Simulation summary

| crystal | theory | remark | result |
|---|---|---|---|
| the reaction CCHC(C)O* → CCC(C)O* + H* on Mo(110) | harmonic transition-state theory on RPBE//rev-vdW-DF2 | - | log₁₀ of the forward rate constant k_f (s⁻¹) at 200 °C 2.2; log₁₀ of the forward rate constant k_f (s⁻¹) at 300 °C 4.1; log₁₀ of the forward rate constant k_f (s⁻¹) at 400 °C 5.5; log10(k_rev/s⁻¹) at 300 °C, per site at unit coverages 5.4 |
| decomposition of adsorbed (CH₃)₂NNH₂ to adsorbed N(CH₃)₂ and adsorbed NH₂ on the Ru(0001) surface | harmonic transition-state theory on optB88-vdW//rev-vdW-DF2 | the same calculation in rev-vdW-DF2 missed its lab check on barriers | log₁₀ of the forward rate constant k_f (s⁻¹) at 200 °C 10.8; log₁₀ of the forward rate constant k_f (s⁻¹) at 300 °C 11.2; log₁₀ of the forward rate constant k_f (s⁻¹) at 400 °C 11.5; log10(k_rev/s⁻¹) at 300 °C, per site at unit coverages -2.6; reactive sticking coefficient at 300 °C (log10) 0.0 |